First-principles data

We ran GGA-PBEsol on WMoO6 (P4/mmm) and found that its frequency of the lowest Γ-point optical mode (negative values denote imaginary frequencies) is -377.4 1/cm. When TiTaFePt (F4̄3m, no. 216) is calculated with MACE-MPA-0 (machine-learned potential), the frequency of the lowest Γ-point optical mode (negative values denote imaginary frequencies) is 71.09 1/cm. When Pd5Ag2Se (I4mm) is calculated with r²SCAN, the frequency of the lowest Γ-point optical mode (negative values denote imaginary frequencies) is 38.15 1/cm. When TaNbSe₅ (P4/nmm, no. 129) is calculated with GGA-PBEsol, the frequency of the lowest Γ-point optical mode (negative values denote imaginary frequencies) is -39.62 1/cm. We ran SevenNet-0 (machine-learned potential) on CsBe₄Bi₃ (P4/mmm, no. 123) and found that its frequency of the lowest Γ-point optical mode (negative values denote imaginary frequencies) is -147.4 1/cm. When Nb₅Ga₂C₃ (R3̄m, no. 166) is calculated with PET-OMat-S (machine-learned potential), the frequency of the lowest Γ-point optical mode (negative values denote imaginary frequencies) is 68.27 1/cm. When La₃Cu₂Ga₄ (C2/m, no. 12) is calculated with PET-MAD-S 1.6 (machine-learned potential), the frequency of the lowest Γ-point optical mode (negative values denote imaginary frequencies) is 42.21 1/cm. When CoCuSn₆ (R3̄, no. 148) is calculated with SevenNet-0 (machine-learned potential), the frequency of the lowest Γ-point optical mode (negative values denote imaginary frequencies) is 28.05 1/cm. When AuPdCo6In4 (P3m1) is calculated with MACE-MPA-0 (machine-learned potential), the frequency of the lowest Γ-point optical mode (negative values denote imaginary frequencies) is 32.68 1/cm. We ran SevenNet-l3i5 (machine-learned potential) on Sc₅PSe₄ (I4/m, no. 87) and found that its frequency of the lowest Γ-point optical mode (negative values denote imaginary frequencies) is 73.84 1/cm. We ran HSE on Ba₆MgCu (I4/mmm, no. 139) and found that its frequency of the lowest Γ-point optical mode (negative values denote imaginary frequencies) is 32.86 1/cm. We ran GGA-PBEsol on FeNiCu₂ (P4mm, no. 99) and found that its frequency of the lowest Γ-point optical mode (negative values denote imaginary frequencies) is 141.0 1/cm. When ordered Zr₀.₅Hf₀.₅S₁.₇₅Se₀.₂₅ (Cm, no. 8) is calculated with MACE-MPA-0 (machine-learned potential), the frequency of the lowest Γ-point optical mode (negative values denote imaginary frequencies) is 42.97 1/cm. We ran SevenNet-0 (machine-learned potential) on Fe₇Ni₉ (I4/mmm, no. 139) (remark: not the ground state; doubtful: it relaxed to a cell whose proportions differ from the given one's by over 8%) and found that its frequency of the lowest Γ-point optical mode (negative values denote imaginary frequencies) is 106.2 1/cm. When ordered Mn₂FeIn₀.₅Ga₀.₅ (Pmmm, no. 47) is calculated with GGA-PBEsol, the frequency of the lowest Γ-point optical mode (negative values denote imaginary frequencies) is 110.2 1/cm. When Ba₂Cu₂CoO₂Se₂ (I4/mmm, no. 139) is calculated with SevenNet-l3i5 (machine-learned potential), the frequency of the lowest Γ-point optical mode (negative values denote imaginary frequencies) is -126.3 1/cm.